At the rev-vdW-DF2 level, AlH(CH3)2* on Al/Rh-terminated RhAl(110) precovered with 15.8 Al*/nm² (supercell area of 1.01 nm²) shows a net Bader charge on the adsorbate of -0.29 e, a work function change on adsorption of 0.16 eV and a highest harmonic wavenumber of the adsorbate of 2999 cm-1.